Pb<sub>2</sub>Ge<sub>2</sub>Se<sub>3</sub>Te<sub>3</sub> (Cm) by rVV10 → minimum distance from Te to its nearest neighbors 2.801 Å, longest Te bond length in the first coordination shell 3.721 Å
Ge4SSeTe2 (Pm) by r²SCAN+rVV10 → minimum distance from Te to its nearest neighbors 2.725 Å, longest Te bond length in the first coordination shell 2.757 Å
Sn<sub>2</sub>SeTe (Cm) by DFT-PBEsol → minimum distance from Te to its nearest neighbors 3.067 Å, longest Te bond length in the first coordination shell 3.228 Å
Sb<sub>4</sub>STe<sub>5</sub> (Pm) by PBE+D3(BJ) → minimum distance from Te to its nearest neighbors 2.976 Å, longest Te bond length in the first coordination shell 3.203 Å
In<sub>5</sub>Ga<sub>3</sub>Te<sub>8</sub> (C2) by DFT-r2SCAN → minimum distance from Te to its nearest neighbors 2.645 Å